DFT-r2SCAN run on tetragonal magnesium boron nitride (Mg3BN3) (space group P4/mmm, tetragonal), (001) biaxial strain, ε = -2% finished: lattice constant a = 3.015 Å, lattice constant c = 7.906 Å, density = 2.905 g/cm³, mean distance to the nearest neighbour = 1.748 Å, shortest distance from N to its first shell of neighbours = 1.338 Å, longest distance from N to its first shell of neighbours = 2.132 Å; vs experiment: Mg3BN3 (hexagonal, Mg3BN3(I), low-pressure phase, P63/mmc): density 2.4 g/cm³ (calculated from lattice parameters)